At the AM05 level, Sr$_2$MnReO$_6$ in Fm$\bar{3}$m, #225 (external pressure of 4 GPa) (remark: doubtful) shows a theoretical band gap of 0.00 eV.

At the GLLB-SC level, KC$_2$N$_2$I in C2/m, #12 (+2% axial strain along [010] at fixed cross-section) shows a theoretical band gap of 7.08 eV.

According to GGA-PBEsol, SrLu$_2$HfO$_6$ in R$\bar{3}$, #148 has a theoretical band gap of 3.95 eV.

At the M06-SX level, CrMoB2 in Amm2 shows a theoretical band gap of 0.00 eV.

At the r2SCAN meta-GGA level, W5Ge in Cmmm (on the lattice of V5Ge) shows a theoretical band gap of 0.00 eV.

According to HSE06 hybrid DFT, FePt4Zn in P4/mmm (-1.5% biaxial strain in the (001) plane) has a theoretical band gap of 0.00 eV.

At the GGA-PBEsol level, AuLi$_2$ in Immm, #71 shows a theoretical band gap of 0.00 eV.

According to r2SCAN meta-GGA, Co$_4$Ni$_4$N in I4/mmm, #139 (uniaxial strain ∥ [001]: +3.6%) has a theoretical band gap of 0.00 eV.

At the DFT-LDA level, Ta3O8 in Pmma (+1.5% uniaxial strain along [010]) shows a theoretical band gap of 0.00 eV.

At the HSE06 hybrid DFT level, ZrSnO4 in Pmmm shows a theoretical band gap of 3.73 eV.

At the HISS level, Sc3GaO in Pmmm shows a theoretical band gap of 0.00 eV.

According to HSE06 hybrid DFT, Cu$_2$CdSiS$_4$ in I$\bar{4}$2m, #121 has a theoretical band gap of 2.31 eV. Experiment gives Cu2CdSiS4 (wurtz-stannite, Pmn21) a band gap of 2.45 eV (300 K, indirect).

According to HSE06 hybrid DFT, CO$_2$ in P4$_2$/mnm, #136 (external pressure of 2 GPa) has a theoretical band gap of 8.50 eV.

At the HSE06 hybrid DFT level, SmNiRuGe2 in I-4m2 (at 3 GPa) shows a theoretical band gap of 0.00 eV.

According to HSE12s, Ba$_4$AgAu$_2$Bi in R3m, #160 (R3m configuration, 25% heteroatomic pairs) has a theoretical band gap of 0.00 eV.

At the SCAN+rVV10 level, FeRh$_4$AgGa$_2$ in P4/mmm, #123 shows a theoretical band gap of 0.00 eV.